According to r2SCAN, Bi_i in amorphous SiO2 (charge +1, mean over cells' lowest sites) (remark: this method missed its lab check; a learned potential made the glass) has a d_NN of Bi of 2.49 Å.